Computed values

formula & space group & method & result \\
\hline
AlBaF$_6$Li & P2$_1$/c & r2SCAN & magnitude of C$_Q$(Ba) 52.6 MHz; highest ν$_{NQR}$(Ba) 29.0 MHz; aluminum electric field gradient (V$_{zz}$) 0.53 ×10²¹ V/m²; quadrupole asymmetry parameter for aluminum 0.82; magnitude of C$_Q$(Al) 1.86 MHz; highest ν$_{NQR}$(Al) 0.508 MHz \\
Au$_3$Ca$_2$CuZn$_4$ & P-4m2 & r2SCAN & optical absorption per unit volume of a small spherical particle in water between 400 and 700 nm 23 μm²/μm³; optical absorption per unit volume of a small spherical particle in water between 700 and 1350 nm 3.0 μm²/μm³ \\